Relaxed structures from a DFT study of the P vacancy at the In core of the 30° Shockley partial in InP (F-43m)

They can include metastable forms and reference structures, such as a clean host or a free molecule. Learned potentials proposed many of the starting structures, and made any amorphous part.

The defect in the perfect supercell (In288P287, charge +1), relaxed in r2SCAN:
575
Lattice="21.7031 -20.4618 0 21.7031 20.4618 0 0 0 16.707" pbc="T T T"
P 21.698 -17.907 0
In 24.112 -17.052 -0.001
P 16.88 -14.497 -0.001
P 24.113 -14.495 -0.001
In 19.291 -13.642 0
In 26.525 -13.641 0
P 12.058 -11.085 0
P 19.292 -11.085 -0.001
P 26.527 -11.083 -0.001
In 14.469 -10.23 0
In 21.703 -10.231 0
In 28.938 -10.232 0.001
P 14.469 -7.673 0
P 21.704 -7.673 0
In 9.646 -6.821 0
In 16.881 -6.819 0
In 24.114 -6.821 0
In 31.345 -6.826 0.006
P 9.644 -4.263 0
P 16.882 -4.261 0
P 24.121 -4.263 0
In 4.819 -3.411 0
In 12.056 -3.409 0
In 19.293 -3.408 0
In 26.53 -3.41 0
P 4.82 -0.853 0
P 12.056 -0.851 0
P 26.527 -0.853 -0.001
P 40.984 -0.855 0.002
P 19.292 -0.85 0
In -0.003 -0.001 -0.001
In 7.233 0.001 0
In 14.468 0.002 0
In 21.703 0.001 0
In 36.173 0.004 0.006
P 7.233 2.56 0
P 14.468 2.561 0
P 21.703 2.559 0.001
P 28.939 2.557 -0.001
P 36.172 2.554 -0.002
In 9.645 3.413 -0.001
In 16.878 3.414 0
In 24.114 3.41 0
In 31.35 3.406 0
In 38.584 3.409 0.001
P 9.646 5.974 0
P 16.879 5.976 0
P 24.115 5.968 0.001
P 31.352 5.962 0
In 12.056 6.824 -0.001
In 19.293 6.82 0
In 26.527 6.82 0.001
In 33.761 6.821 0
P 12.055 9.389 0.002
P 19.293 9.379 0.001
P 26.527 9.377 0.001
In 21.706 10.229 0.001
In 28.939 10.228 0.001
P 21.703 12.787 0.001
P 28.938 12.786 0.001
In 16.886 13.636 0.001
In 24.116 13.639 0
P 24.107 16.197 0
P 34.973 -4.269 2.046
In 20.499 -17.049 2.089
P 20.498 -14.493 2.088
P 27.729 -14.495 2.088
In 15.676 -13.641 2.088
In 22.91 -13.64 2.088
P 15.675 -11.084 2.088
P 22.91 -11.082 2.088
P 30.141 -11.085 2.089
In 10.853 -10.232 2.089
In 18.087 -10.23 2.088
In 25.321 -10.23 2.088
P 10.852 -7.674 2.089
P 18.087 -7.672 2.088
P 25.324 -7.672 2.087
P 32.554 -7.676 2.09
In 13.263 -6.82 2.089
In 20.498 -6.819 2.088
In 27.734 -6.822 2.088
In 34.962 -6.825 2.097
P 6.024 -4.265 2.089
P 13.263 -4.262 2.089
P 20.501 -4.26 2.089
P 27.762 -4.264 2.075
In 8.437 -3.411 2.088
In 15.675 -3.408 2.089
In 22.913 -3.409 2.089
In 30.178 -3.409 2.077
In 37.378 -3.406 2.098
P 1.199 -0.854 2.087
P 8.437 -0.852 2.088
P 22.911 -0.852 2.089
P 30.151 -0.858 2.079
P 37.379 -0.852 2.09
P 15.674 -0.85 2.089
In 3.614 -0.002 2.088
In 10.85 0.001 2.088
In 18.085 0.003 2.089
In 25.321 0.001 2.088
In 32.565 -0.033 2.077
In 39.789 0.005 2.094
P 32.566 2.529 2.075
P 3.613 2.556 2.088
P 10.85 2.561 2.088
P 18.085 2.563 2.089
P 25.322 2.557 2.089
P 39.79 2.559 2.089
In 6.026 3.409 2.088
In 13.261 3.413 2.087
In 20.497 3.411 2.089
In 27.732 3.41 2.088
In 34.969 3.409 2.089
P 13.261 5.975 2.087
P 20.497 5.97 2.09
P 27.733 5.966 2.089
P 34.967 5.964 2.087
In 8.437 6.818 2.089
In 15.668 6.835 2.082
In 22.91 6.82 2.09
In 30.146 6.816 2.089
P 15.665 9.403 2.077
P 22.909 9.378 2.09
P 30.145 9.374 2.09
In 10.846 10.228 2.094
In 18.085 10.232 2.087
In 25.322 10.23 2.09
P 18.082 12.791 2.09
P 25.319 12.787 2.09
In 20.496 13.641 2.087
In 27.732 13.638 2.089
P 20.471 16.199 2.077
In 22.894 17.051 2.083
P 21.702 -17.903 4.177
In 24.114 -17.051 4.177
P 16.882 -14.492 4.177
P 24.113 -14.494 4.177
In 19.293 -13.638 4.177
In 26.524 -13.643 4.177
P 12.059 -11.086 4.176
P 19.293 -11.081 4.176
P 26.524 -11.085 4.177
In 14.47 -10.23 4.176
In 21.705 -10.229 4.176
In 28.934 -10.235 4.178
P 14.47 -7.673 4.177
P 21.706 -7.671 4.176
P 28.937 -7.676 4.176
In 9.646 -6.822 4.178
In 16.881 -6.818 4.177
In 24.117 -6.82 4.176
In 31.346 -6.83 4.178
P 9.642 -4.264 4.178
P 16.883 -4.26 4.178
P 24.131 -4.262 4.172
P 31.357 -4.271 4.173
P 38.58 -4.264 4.179
In 4.815 -3.412 4.175
In 12.055 -3.41 4.177
In 19.295 -3.407 4.178
In 26.545 -3.412 4.168
In 33.757 -3.408 4.16
P 4.818 -0.854 4.176
P 12.055 -0.851 4.177
P 26.534 -0.855 4.173
P 33.771 -0.858 4.173
P 40.994 -0.852 4.178
P 19.292 -0.848 4.178
In 0.001 0.002 4.178
In 7.231 -0.002 4.176
In 14.466 0.002 4.176
In 21.704 0.001 4.178
In 28.943 -0.004 4.174
In 36.18 0.006 4.178
P 7.231 2.556 4.176
P 14.466 2.562 4.176
P 21.704 2.559 4.178
P 28.944 2.551 4.173
P 36.175 2.559 4.177
In 9.643 3.408 4.177
In 16.876 3.418 4.174
In 24.115 3.41 4.178
In 31.357 3.393 4.169
In 38.587 3.415 4.178
P 9.643 5.967 4.177
P 16.874 5.98 4.172
P 24.115 5.968 4.178
P 31.356 5.953 4.172
In 12.054 6.818 4.178
In 19.289 6.823 4.176
In 26.527 6.819 4.178
In 33.763 6.819 4.176
P 12.055 9.377 4.178
P 19.288 9.382 4.176
P 26.526 9.376 4.179
In 14.464 10.231 4.178
In 21.701 10.231 4.176
In 28.939 10.226 4.179
P 14.468 12.791 4.179
P 21.698 12.79 4.176
P 28.937 12.785 4.178
In 16.88 13.641 4.18
In 24.112 13.641 4.176
P 24.101 16.199 4.173
In 19.289 17.054 4.178
In 20.499 -17.049 6.265
P 20.497 -14.492 6.265
P 27.73 -14.495 6.265
In 15.677 -13.638 6.265
In 22.909 -13.64 6.265
P 15.677 -11.082 6.265
P 22.909 -11.083 6.265
P 30.141 -11.086 6.265
In 10.853 -10.233 6.265
In 18.088 -10.228 6.265
In 25.319 -10.232 6.265
P 10.852 -7.676 6.265
P 18.089 -7.67 6.265
P 25.321 -7.674 6.265
P 32.554 -7.677 6.265
In 13.264 -6.82 6.265
In 20.5 -6.817 6.265
In 27.731 -6.824 6.264
In 34.961 -6.823 6.266
P 6.018 -4.265 6.266
P 13.262 -4.262 6.265
P 20.509 -4.259 6.265
P 27.741 -4.266 6.264
P 34.967 -4.264 6.262
In 8.433 -3.412 6.265
In 15.675 -3.408 6.265
In 22.923 -3.41 6.264
In 30.148 -3.411 6.263
In 37.377 -3.406 6.267
P 1.203 -0.853 6.265
P 8.435 -0.854 6.265
P 22.915 -0.852 6.265
P 30.15 -0.857 6.264
P 37.381 -0.851 6.265
P 15.673 -0.849 6.265
In 3.616 0 6.265
In 10.848 -0.001 6.265
In 18.084 0.007 6.265
In 25.326 -0.003 6.264
In 32.557 -0.004 6.263
In 39.792 0.004 6.265
P 32.562 2.55 6.264
P 3.615 2.557 6.265
P 10.848 2.557 6.265
P 18.081 2.568 6.266
P 25.326 2.555 6.265
P 39.79 2.56 6.265
In 6.027 3.409 6.265
In 13.26 3.41 6.265
In 20.495 3.413 6.265
In 27.737 3.406 6.264
In 34.97 3.413 6.265
P 13.261 5.969 6.265
P 20.494 5.972 6.266
P 27.736 5.963 6.265
P 34.969 5.968 6.265
In 8.437 6.818 6.265
In 15.671 6.823 6.266
In 22.907 6.822 6.266
In 30.15 6.807 6.264
P 15.671 9.383 6.266
P 22.905 9.38 6.266
P 30.147 9.367 6.265
In 10.848 10.226 6.265
In 18.084 10.231 6.266
In 25.319 10.231 6.266
P 18.084 12.789 6.267
P 25.316 12.789 6.266
In 20.497 13.641 6.266
In 27.73 13.639 6.266
P 20.491 16.199 6.266
In 22.905 17.052 6.266
P 21.702 -17.903 8.353
In 24.114 -17.051 8.354
P 16.882 -14.491 8.354
P 24.113 -14.494 8.354
In 19.293 -13.638 8.354
In 26.524 -13.643 8.353
P 12.059 -11.086 8.354
P 19.293 -11.081 8.354
P 26.524 -11.085 8.354
In 14.47 -10.23 8.354
In 21.704 -10.229 8.354
In 28.934 -10.235 8.352
P 14.47 -7.673 8.354
P 21.706 -7.671 8.354
P 28.936 -7.676 8.353
In 9.646 -6.822 8.353
In 16.882 -6.818 8.353
In 24.117 -6.82 8.354
In 31.345 -6.83 8.35
P 9.642 -4.264 8.353
P 16.883 -4.26 8.353
P 24.129 -4.262 8.357
P 31.356 -4.271 8.354
P 38.579 -4.263 8.355
In 4.814 -3.412 8.357
In 12.055 -3.41 8.353
In 19.296 -3.407 8.351
In 26.542 -3.411 8.358
In 33.755 -3.407 8.36
P 4.818 -0.854 8.355
P 12.055 -0.851 8.354
P 26.533 -0.855 8.355
P 33.77 -0.857 8.355
P 40.995 -0.852 8.353
P 19.293 -0.848 8.352
In 0.001 0.002 8.353
In 7.231 -0.002 8.354
In 14.467 0.002 8.354
In 21.705 0.001 8.352
In 28.942 -0.003 8.353
In 36.179 0.006 8.351
P 7.231 2.557 8.354
P 14.466 2.562 8.355
P 21.704 2.559 8.352
P 28.943 2.552 8.355
P 36.175 2.56 8.353
In 9.643 3.408 8.354
In 16.876 3.419 8.357
In 24.116 3.41 8.352
In 31.356 3.396 8.358
In 38.587 3.415 8.353
P 9.643 5.967 8.354
P 16.874 5.981 8.36
P 24.115 5.967 8.352
P 31.355 5.954 8.357
In 12.054 6.818 8.353
In 19.289 6.823 8.355
In 26.527 6.819 8.352
In 33.763 6.819 8.354
P 12.055 9.378 8.353
P 19.287 9.382 8.356
P 26.526 9.376 8.352
In 14.464 10.232 8.354
In 21.701 10.232 8.355
In 28.94 10.226 8.352
P 14.467 12.792 8.355
P 21.698 12.79 8.356
P 28.937 12.784 8.352
In 16.88 13.641 8.353
In 24.112 13.641 8.355
P 24.1 16.199 8.36
In 19.288 17.054 8.354
In 20.499 -17.049 10.441
P 20.498 -14.493 10.442
P 27.729 -14.495 10.442
In 15.676 -13.641 10.442
In 22.909 -13.64 10.442
P 15.675 -11.084 10.443
P 22.91 -11.082 10.443
P 30.14 -11.085 10.441
In 10.853 -10.232 10.442
In 18.087 -10.23 10.442
In 25.321 -10.231 10.442
P 10.852 -7.674 10.442
P 18.087 -7.672 10.442
P 25.324 -7.672 10.443
P 32.553 -7.676 10.44
In 13.264 -6.82 10.442
In 20.498 -6.819 10.442
In 27.733 -6.823 10.442
In 34.96 -6.827 10.438
P 6.024 -4.265 10.442
P 13.263 -4.262 10.441
P 20.501 -4.261 10.441
In 8.437 -3.411 10.442
In 15.675 -3.408 10.441
In 22.913 -3.41 10.441
In 30.169 -3.408 10.445
In 37.381 -3.403 10.438
P 1.198 -0.855 10.444
P 8.438 -0.852 10.442
P 22.911 -0.852 10.441
P 30.149 -0.857 10.449
P 37.38 -0.851 10.44
P 15.674 -0.85 10.442
In 3.613 -0.002 10.443
In 10.85 0.001 10.442
In 18.085 0.003 10.441
In 25.321 0.001 10.441
In 32.56 -0.025 10.445
In 39.79 0.006 10.436
P 3.613 2.556 10.443
P 10.85 2.561 10.443
P 18.085 2.563 10.442
P 25.322 2.557 10.441
P 39.789 2.56 10.441
In 6.026 3.409 10.442
In 13.261 3.413 10.443
In 20.498 3.411 10.441
In 27.732 3.41 10.441
In 34.969 3.409 10.442
P 13.261 5.975 10.444
P 20.497 5.97 10.441
P 27.734 5.966 10.441
P 34.968 5.964 10.443
In 8.437 6.818 10.441
In 15.668 6.836 10.45
In 22.91 6.82 10.441
In 30.146 6.816 10.441
P 22.909 9.378 10.441
P 30.145 9.374 10.441
In 10.846 10.227 10.437
In 18.084 10.232 10.445
In 25.322 10.229 10.441
P 18.081 12.792 10.445
P 25.319 12.787 10.441
In 20.495 13.641 10.445
In 27.732 13.638 10.441
In 22.892 17.05 10.45
P 27.756 -4.264 10.453
P 34.975 -4.269 10.475
P 32.565 2.535 10.453
P 15.664 9.405 10.457
P 20.469 16.199 10.456
P 21.698 -17.907 12.531
In 24.112 -17.053 12.531
P 16.88 -14.497 12.531
P 24.113 -14.495 12.531
In 19.292 -13.642 12.53
In 26.525 -13.642 12.531
P 12.058 -11.085 12.53
P 19.292 -11.085 12.531
P 26.527 -11.083 12.531
In 14.47 -10.23 12.53
In 21.703 -10.231 12.53
In 28.937 -10.232 12.53
P 14.469 -7.673 12.53
P 21.704 -7.673 12.53
P 28.939 -7.673 12.532
In 9.646 -6.821 12.53
In 16.881 -6.819 12.53
In 24.114 -6.821 12.53
In 31.346 -6.829 12.524
P 9.644 -4.263 12.53
P 16.882 -4.261 12.53
P 24.121 -4.263 12.53
In 4.819 -3.412 12.53
In 12.056 -3.409 12.53
In 19.293 -3.408 12.53
In 26.53 -3.409 12.531
P 4.82 -0.853 12.531
P 12.056 -0.851 12.53
P 26.527 -0.853 12.53
P 40.983 -0.855 12.529
P 19.292 -0.85 12.53
In 7.233 0.001 12.531
In 14.468 0.002 12.53
In 21.703 0.001 12.529
In 28.934 0.002 12.532
In 36.178 0.004 12.524
P 7.233 2.56 12.531
P 14.468 2.562 12.531
P 21.704 2.559 12.53
P 28.938 2.557 12.53
P 36.172 2.554 12.532
In 9.645 3.413 12.531
In 16.879 3.415 12.53
In 24.115 3.41 12.53
In 31.349 3.406 12.53
In 38.584 3.41 12.529
P 9.646 5.974 12.531
P 16.878 5.976 12.531
P 24.116 5.968 12.53
P 31.352 5.962 12.53
In 12.056 6.824 12.532
In 19.293 6.82 12.531
In 26.527 6.82 12.53
In 33.761 6.821 12.53
P 12.055 9.39 12.529
P 19.293 9.379 12.53
P 26.527 9.377 12.53
In 21.706 10.229 12.53
In 28.939 10.228 12.53
P 21.703 12.787 12.53
P 28.938 12.786 12.53
In 16.884 13.637 12.533
In 24.116 13.639 12.531
P 24.107 16.197 12.531
In 21.7 20.46 12.532
P 31.383 -4.272 12.559
P 38.528 -4.268 12.552
In 33.791 -3.433 12.578
P 33.78 -0.883 12.559
In 14.455 10.254 12.551
P 14.453 12.842 12.553
In 19.266 17.055 12.551
In 20.488 -17.063 14.619
P 20.491 -14.504 14.619
P 27.738 -14.485 14.619
In 15.675 -13.64 14.619
In 22.904 -13.647 14.619
P 15.675 -11.084 14.619
P 22.907 -11.088 14.619
P 30.159 -11.061 14.619
In 10.852 -10.231 14.619
In 18.086 -10.23 14.619
In 25.317 -10.234 14.619
P 10.852 -7.674 14.619
P 18.087 -7.672 14.619
P 25.32 -7.675 14.619
P 32.576 -7.625 14.619
In 13.263 -6.82 14.619
In 20.498 -6.819 14.619
In 27.729 -6.823 14.619
In 34.963 -6.709 14.626
P 6.025 -4.264 14.619
P 13.263 -4.262 14.619
P 20.501 -4.261 14.619
P 27.738 -4.265 14.619
In 8.438 -3.41 14.619
In 15.675 -3.409 14.619
In 22.912 -3.41 14.618
In 30.14 -3.407 14.622
In 37.279 -3.445 14.627
P 1.201 -0.853 14.619
P 8.438 -0.852 14.619
P 22.909 -0.852 14.618
P 30.144 -0.853 14.618
P 37.339 -0.889 14.62
P 15.674 -0.85 14.619
In 3.617 0.002 14.619
In 10.85 0.001 14.619
In 18.085 0.003 14.619
In 25.319 0.001 14.618
In 32.55 0 14.623
In 39.778 -0.026 14.619
P 39.773 2.535 14.619
P 3.617 2.56 14.619
P 10.85 2.561 14.619
P 18.085 2.562 14.619
P 25.321 2.558 14.618
P 32.559 2.551 14.619
In 6.031 3.416 14.619
In 13.262 3.412 14.619
In 20.498 3.411 14.619
In 27.731 3.411 14.618
In 34.967 3.413 14.619
P 13.262 5.974 14.619
P 20.498 5.969 14.619
P 27.733 5.967 14.619
P 34.967 5.967 14.619
In 8.447 6.834 14.619
In 15.672 6.825 14.619
In 22.91 6.82 14.619
In 30.145 6.817 14.619
P 15.676 9.391 14.619
P 22.91 9.378 14.619
P 30.145 9.374 14.619
In 18.093 10.23 14.619
In 25.322 10.229 14.619
In 10.873 10.251 14.619
P 18.086 12.788 14.62
P 25.32 12.787 14.619
In 20.501 13.635 14.619
In 27.733 13.639 14.619
P 20.486 16.194 14.619
In 22.905 17.052 14.619
In 33.83 -3.463 16.605
P 28.94 -7.673 16.705
P 31.4 -4.27 16.674
P 38.535 -4.27 16.695
P 33.783 -0.902 16.674
In 28.934 0.002 16.704
In 14.457 10.25 16.69
P 14.457 12.837 16.692
In 19.27 17.056 16.69
